According to DFT (LDA), Hg substituting for Al in Mg3ZnAl3 in P63/m (1 in 12) (remark: doubtful) has a near-Fermi-level density of states (DOS, window half-width ≈ 0.4 eV) of 0.353 states/eV per atom.

At the DFT-HSE06 level, a neutral Y vacancy in YGa3Al2 in P-3m1 (36-atom cell) (remark: doubtful) shows a near-Fermi-level density of states (DOS, window half-width ≈ 0.4 eV) of 0.340 states/eV per atom.

According to HSEsol, a C atom occupying a N lattice site (C$_{\mathrm{N}}$) (site 3 of 6) in trigonal Zr$_{3}$Ti$_{2}$NbN$_{6}$ in #156 (16.7% C doping) has a near-Fermi-level density of states (DOS, window half-width ≈ 0.4 eV) of 0.275 states/eV per atom.

At the DFT-PBEsol level, tetragonal Ti$_{2}$Mn$_{2}$VFeAl$_{2}$ in #115 (remark: doubtful) shows a near-Fermi-level density of states (DOS, window half-width ≈ 0.4 eV) of 0.993 states/eV per atom, a spin polarization near the Fermi level of -35.10 % and a largest local magnetic moment (spin contribution) of 2.165 μ_B.

According to DFT-r2SCAN, a neutral missing Ga atom (v$_{\mathrm{Ga}}$) in tetragonal SrAg$_{3}$Ga in #107 (25 atoms per supercell) has a near-Fermi-level density of states (DOS, window half-width ≈ 0.4 eV) of 0.372 states/eV per atom.

At the DFT-r2SCAN level, neutral interstitial In (In$_{\mathrm{i}}$) in cubic Ni$_{3}$In$_{7}$ in #229 (40 atoms per supercell) shows a near-Fermi-level density of states (DOS, window half-width ≈ 0.4 eV) of 0.253 states/eV per atom.

At the r²SCAN+rVV10 level, a Hf atom occupying a Ti lattice site (Hf$_{\mathrm{Ti}}$) in rhombohedral TiTaCo$_{3}$Cu in #160 (substituted fraction x = 1/4) shows a near-Fermi-level density of states (DOS, window half-width ≈ 0.4 eV) of 1.198 states/eV per atom.

According to DFT-PBEsol, a neutral Fe vacancy (site 3 of 3) in Fe5Rh in P-3m1 (36-atom cell) has a near-Fermi-level density of states (DOS, window half-width ≈ 0.4 eV) of 0.920 states/eV per atom, a spin polarization near the Fermi level of 1.09 %, a net μ$_{spin}$ per cell of 79 μ_B and a largest local magnetic moment (spin contribution) of 2.640 μ_B.

According to MS-PBEl, Rh3GeBi2 in Cmc21 has a near-Fermi-level density of states (DOS, window half-width ≈ 0.4 eV) of 0.519 states/eV per atom.

At the N12 level, a neutral missing W atom (v$_{\mathrm{W}}$) (next to 8 Al and 4 Cu) in tetragonal ordered W$_{1.5}$Mo$_{0.5}$CuAl$_{5}$ in #123 (32 atoms per supercell) shows a near-Fermi-level density of states (DOS, window half-width ≈ 0.4 eV) of 0.266 states/eV per atom.

According to DFT-HSE06, rhombohedral ordered Ta$_{1.5}$Nb$_{1.5}$Pt in #155 has a near-Fermi-level density of states (DOS, window half-width ≈ 0.4 eV) of 0.727 states/eV per atom.

According to DFT-r2SCAN, LaCu2GaGe in I4mm has a near-Fermi-level density of states (DOS, window half-width ≈ 0.4 eV) of 0.368 states/eV per atom.

According to WC, triclinic ordered Zr$_{0.5}$Ti$_{0.5}$Si$_{2}$ in #2 has a near-Fermi-level density of states (DOS, window half-width ≈ 0.4 eV) of 0.297 states/eV per atom.

At the DFT-PBEsol level, a vanadium atom occupying a Mn lattice site (site 1 of 2) in orthorhombic Mn$_{3}$FeCo$_{2}$Ni$_{10}$ in #69 (substituted fraction x = 1/6) shows a near-Fermi-level density of states (DOS, window half-width ≈ 0.4 eV) of 1.024 states/eV per atom, a spin polarization near the Fermi level of 0.34 %, a net μ$_{spin}$ per cell of 34.98 μ_B and a largest local magnetic moment (spin contribution) of 3.076 μ_B.

At the LAK level, a S atom occupying a P lattice site (S$_{\mathrm{P}}$) in hexagonal CrP in #187 (12.5% S doping) shows a near-Fermi-level density of states (DOS, window half-width ≈ 0.4 eV) of 0.479 states/eV per atom.

According to optB88-vdW, Si substituting for Ge (site 4 of 4) in Sn5Ge7 in P2 (1 in 14) has a near-Fermi-level density of states (DOS, window half-width ≈ 0.4 eV) of 0.083 states/eV per atom.